Simulation summary

formula & symmetry & system & method & remark & result \\
\hline
SnPtSSe3 & Cm & - & r2SCAN+D3(BJ) & - & computed smallest direct gap 1.376 eV \\
K2Ag2TiS4 (potassium silver titanium sulfide) & #3 & C222 configuration, 50% heteroatomic pairs & r²SCAN & - & cell volume per atom 24 Å^3/atom \\
Ti6NiAl & Pm-3 & -1% biaxial strain in the (001) plane & PBEsol & - & electronic density of states near the Fermi level (within about 0.2 eV) 1.341 states/eV per atom; strain energy per atom 2.057 meV/atom; ⟨σ∥⟩ (tension positive) -2.298 GPa \\
Al2GeMnO6 & #146 & - & PBEsol+DMFT & - & largest long-lived d-shell local moment in the paramagnetic state 4.835 μB; highest instantaneous on-site magnetic moment of the d electrons 4.852 μB \\
Ba6ZrO8 (barium zirconium oxide) & #225 & +6.75% shear deformation between [110] and [001] & PBEsol & - & computed Eg 2.5 eV \\
C11b AlCr2 & - & uniaxial [001] strain of +0.5% & LDA & - & electronic density of states near the Fermi level (within about 0.2 eV) 0.831 states/eV per atom; average Fermi velocity 2.828 10⁵ m/s; strain energy per atom 0.233 meV/atom; uniaxial tensile stress (negative in compression) 1.258 GPa \\
LaCoPb2 & Cmcm & - & PET-OMat-S (machine-learned potential) & without LO-TO splitting & highest optical phonon frequency at Γ 222 1/cm \\
TaWMo2Co12 intermetallic & #187 & biaxial ε∥ = -2%, (0001) plane & r²SCAN & - & net magnetization 0.4 μB/atom \\
Rb2Ag2HfO4 (rubidium silver hafnium oxide) & #21 & - & rMS-RPBEl & - & formation enthalpy -1.4 eV atom⁻¹ \\
Na3AlF6 (sodium hexafluoroaluminate) & #139 & - & PBEsol & - & computed Eg 5.3 eV \\
HfRhIn5 intermetallic & #123 & - & r2SCAN+rVV10 & - & cell volume per atom 21 Å^3/atom \\
Rb3RhO4 & I4/mmm & - & MACE-MPA-0 (machine-learned potential) & - & lowest optical-branch frequency at the BZ center (negative for an imaginary mode) -38.73 1/cm \\